- Ni5IrZn4 (P4/mmm): DFT (r2SCAN) Ir magnetic moment 0.70 Bohr magnetons
- Nb5Mo3 (P4/mmm): DFT (r2SCAN) abs. cross section per particle volume (small sphere in water, 400–700 nm) 11 μm²/μm³, abs. cross section per particle volume (small sphere in water, 700–1350 nm) 4.0 μm²/μm³
- YbAsO4 (I41/amd): DFT (r2SCAN) Yb 5d orbital occupancy per atom 1.1, occupied Yb 5d band center relative to the valence band maximum -3.17 eV, Yb 4f orbital occupancy per atom 13, occupied Yb 4f band center relative to the valence band maximum -1.28 eV, As 4s orbital occupancy per atom 0.5, occupied As 4s band center relative to the valence band maximum -8.31 eV
- Rh₂TiGa (Fm3̄m): DFT (r2SCAN) distance between the nearest rhodium and gallium atoms 2.63 Å, distance between the nearest rhodium and titanium atoms 2.63 Å
- Pb₃(AsO₄)₂ (R3̄m): r²SCAN shifted to the HSE06 gap + SOC zero-frequency electronic refractive index 2.18, high-frequency dielectric constant 4.75, n(589 nm) 2.26, Δn (long-wavelength limit) 0.051, double refraction for 589 nm light 0.056, νd 21 [lab value: Pb3(AsO4)2 (P21/c): refractive index = 2.14 (at 589 nm)]
- BaPtPuO₆ (P3̄1c): DFT (r2SCAN) Pu magnetic moment 2.15 Bohr magnetons, O magnetic moment -0.08 Bohr magnetons
- Na₂Pa₂O₅Cl₂ (I4/mmm): DFT (r2SCAN) formation energy from the elements -3.1 eV/atom
- LaCuBN (P4/nmm): DFT (r2SCAN) λ_dip (reflectance) 500 nm, R_min at the reflectivity dip 20 %